{"compound": "amorphous multicomponent oxide with In, Ga and Zn cations in a mole ratio of 2:1:3", "system": "Zn atom (with a share of the trapped electrons; neighbours O at 1.93, 2.00 and 2.01 Å; nearest metal In at 2.52 Å; 1.86 Å from the defect) at an O vacancy (charge 0; the missing O was bonded to 3 In and 1 Zn; nearest metals In at 1.7 Å, Zn at 1.9 Å, In at 2.5 Å, In at 2.6 Å and In at 3.2 Å)", "method": "HSE06 ΔSCF on r2SCAN geometries", "remark": "not checked against measurements; a learned potential made the glass; includes a lasting rearrangement of the glass", "zinc 2p core-level binding energy minus its mean value in the film without defects [eV]": -0.02}
{"compound": "the reaction CoO(iPr-amd)* → Co(iPr-amd)* + O* on Co(0001)", "system": "iPr-amd: N,N'-diisopropylacetamidinate", "method": "rev-vdW-DF2", "remark": "this method missed its lab check; the barrier may be far too high, as the path may not begin at the reactant's lowest pose", "barrier height from the adsorbed reactant to the transition state [eV]": 0.71}
{"compound": "interstitial H near the interface of amorphous La2O3 on amorphous HfO2", "system": "1.2 Å into the amorphous La2O3 from interface 1, bonded to 1 O at charge +1, bonded to 3 La at charge -1", "method": "TASK", "remark": "one site in one model; includes a wider rearrangement of the stack; not converged with the cell's size; the same calculation in HSE06 missed its lab check", "(+1/-1) charge transition level above the VBM of amorphous La₂O₃ [eV]": 2.26}
{"compound": "amorphous multicomponent oxide with In, Ga and Zn cations in a mole ratio of 3:2:1", "system": "O atom (bonded to 2 In and 1 Ga; 2.99 Å from the defect) at an O vacancy holding one H (charge -1; as H on metal; the missing O was bonded to 1 In, 1 Ga and 2 Zn; nearest metals Ga at 1.8 Å, Zn at 2.1 Å, In at 2.4 Å, Zn at 2.7 Å and Ga at 3.2 Å)", "method": "HSE06 on r2SCAN geometries", "remark": "such values missed their lab check; a learned potential made the glass; it may ionize in a larger cell; metals trap two of the electrons, and in HSE06 such forms are almost never as stable as charge +1", "NQCC C_Q for ¹⁷O [MHz]": 5.03}
{"compound": "bare (0001) β-Si₃N₄", "system": "surface Si atom (bonded to 3 N, and to C of the adsorbate; 0.2 Å below the adsorbate-free surface's top heavy atom) beside reacted SiMe2(NMe2)2 (split into C6H17N2Si (on N and Si) and H (on N)), adsorption density 0.67 nm⁻²", "method": "HSE06 ΔSCF on r2SCAN+rVV10 geometries", "remark": "its lab check passed, but had no case like this; the surface is metastable, as it has a lower form; other products may be lower", "Si 2p3/2 binding energy (referenced to the vacuum level of the adsorbate-free surface, calibrated to one measured line) [eV]": 106.17, "Si 2p3/2 core-level shift with respect to the substrate line [eV]": -0.64}
{"compound": "amorphous HfO2 on amorphous In3GaZn2O8", "system": "O atom (bonded to 1 Ga at 1.87 Å and 2 In at 2.07 to 2.22 Å; 3.4 Å from the defect's centre; 3.1 Å into the amorphous In3GaZn2O8 from the interface) at an O vacancy with added 2 H (charge +2; 1.3 Å into the amorphous In3GaZn2O8 from the interface) in a stack", "method": "hybrid DFT (HSE06)", "remark": "one small model of the interface", "O IAO charge (ground state) [e]": -0.82}
{"compound": "ferroelectric Pca2_1 Hf₀.₅Zr₀.₅O₂(001) film sandwiched between W(110) electrodes under short-circuit conditions", "system": "8 cation planes thick, ordered alloy, bcc W strained to fit the film, abrupt single-domain model, polarization counted from cubic fluorite, with Pt in place of the metal of the electrode's first plane at its top interface, polarized away from the top interface, at the interface that the polarization points away from", "method": "r2SCAN+rVV10", "remark": "not checked against measurements; an electrode reconstructed", "area-normalised count of contacts from film zirconium to electrode platinum [per nm²]": 8.8, "shortest contact distance between film Zr and electrode Pt atoms [angstrom]": 3.29, "mean contact distance between the film's zirconium and the electrode's platinum atoms [angstrom]": 3.52}
{"compound": "H-free amorphous silicon oxycarbide with 9 at.% C (Si₄₂C₁₀O₆₄ model)", "system": "reaction Si-O + CH3OH → Si-OCH3 + H-O of one molecule with one Si-O bond, a single typical 1.67 Å bond between the attacked Si (bound to 3 O, 1 C) and the leaving O (bound to 2 Si, bond angle 131°)", "method": "r2SCAN on r2SCAN+rVV10 geometries", "remark": "not checked against measurements; the glass is a bond-switching model; other bonds change too", "pre-reactive complex energy relative to the separated reactants (free molecule and empty glass) [eV]": -0.25}
{"compound": "β-ZrF₄(100) slab with one ZrF₄ unit added", "system": "ligand transfer F* + AlCl(CH3)2 → CH3* + AlFCl(CH3), which hands CH3 to the added Zr atom (originally bonded to 6 F), 1.54 nm² slab cell", "method": "rev-vdW-DF2//r2SCAN+rVV10", "remark": "not checked against measurements", "ΔE_ads before reaction (negative if bound) [eV]": -1.34, "reaction energy with the surface in its lowest-energy configuration found, separated reactants to separated products [eV]": 0.43}
{"compound": "AuSn", "space_group": "P63/mmc", "system": "NiAs-type structure, in tension along [0001], other stresses relaxed", "method": "DFT (r2SCAN)", "d_min(Au–Au) at peak stress (neighbor pairs of the unstrained lattice) [angstrom]": 2.99, "longest Au–Au bond length at peak stress (bonds as defined in the unstrained crystal) [angstrom]": 2.99, "shortest interatomic distance d(Au–Sn) at the highest stress for pairs that were neighbours before straining [angstrom]": 2.88, "max. Au-Sn interatomic distance at max. stress (zero-strain neighbor list) [angstrom]": 2.88}
{"compound": "ZnTe (zinc telluride)", "system": "interstitial hydrogen (Hᵢ), total spin moment of 0 μB in the +1 charge state and 1 μB in the 0 charge state", "method": "HISS + one-dimensional multiphonon theory with HSE06 coupling", "remark": "one charge is never the lowest (negative U); from an extrapolated curve; such values missed their lab check badly, and real capture can be far faster", "electron-capture cross section of the +1 charge state at 300 K, direct multiphonon process [cm²]": 1.1e-13}
{"compound": "a-Ga-Zn-O (cation ratio Ga:Zn = 1:1)", "system": "Zn atom (bonded to 4 O; 3.03 Å from the defect) at interstitial H (charge +1; as a hydroxyl; nearest metals Ga at 2.3 Å, Ga at 2.3 Å, Zn at 2.4 Å, Ga at 2.7 Å and Zn at 3.0 Å)", "method": "HSE06 on r2SCAN geometries", "remark": "such values missed their lab check; a learned potential made the glass; includes a lasting rearrangement of the glass; the sign means little, as η is near 1", "⁶⁷Zn C_Q [MHz]": -20.9}